DFT results

| Crystal | Space group | Case | Functional | Result | experimental value |
|---|---|---|---|---|---|
| La2NiS4 | Fmmm | - | LDA | net moment 0.00 μB per atom | - |
| Te1 Zn1 | R3m, No. 160 | - | MS2 | mean electron mass 0.11 electron masses | Te1 Zn1 (cubic (Td), F-43m): electron mass = 0.12 m_e (single crystal) |
| C23H11F5Se2S2 | P-1, No. 2 | - | r²SCAN+D3(BJ) | lowest optical phonon at the zone centre (negative if imaginary) 35.30 cm⁻¹ | - |
| C1 Fe2 La1 Si2 Y1 | Cm, No. 8 | - | SG4 | density of states within about 0.2 eV of the Fermi level 0.459 states/eV per atom | - |
| ordered Sn0.75Ge0.25O2 | Pmmm, No. 47 | +1% biaxial strain in the (010) plane, other dimensions held | HSE06@PBE | computed band gap 2.37 eV | - |
| Al3 As1 In1 Sb3 | Amm2, No. 38 | - | PBEsol | mean electron mass 0.05 electron masses | - |
| cubic PbTiO3 | - | - | r2SCAN | onset of strong absorption (10 per μm) 3.070 eV; reflectance at 589 nm 24.80 %; refractive index at 589 nm 2.984; extinction coefficient at 589 nm 0.002; refractive index at 193 nm 2.236; extinction coefficient at 193 nm 1.620 | PbTiO3 (P4mm): refractive index = 2.668 (ceramic, at 633 nm) |
| Al4 Co2 Rh1 Ru1 | I4/mmm, No. 139 | +1.5% biaxial strain in the (001) plane | PBEsol | density of states within about 0.2 eV of the Fermi level 0.306 states/eV per atom; energy relative to the unstrained cell 6.672 meV/atom; mean in-plane stress, positive in tension 5.645 GPa | - |